Formula & Case & Theory & Remark & Binding energy (positive if bound) relative to 2 separate atoms of interstitial F 6.6 Å into the Si (Fermi level at the VBM of Si) [eV] & Binding energy (positive if bound) relative to 2 separate atoms of interstitial F 6.6 Å into the Si (Fermi level at mid-gap of Si) [eV] & Binding energy (positive if bound) relative to 2 separate atoms of interstitial F 6.6 Å into the Si (Fermi level at the CBM of Si) [eV] \\
\hline
an O vacancy with added 2 F near the interface of HfO2/SiO2 on Si(001) (model 2) & 0.0 Å into the Si from interface 1, the upper (001) face of Si against SiO2 & r2SCAN & one site in one model; not checked against measurements & 3.46 & 4.22 & 4.44 \\